compound; symmetry; functional; lattice parameter a [Å]; cell parameter along the c axis [Å]
Ta4InC2P; P-6m2; DFT (r2SCAN); 3.239; 12.86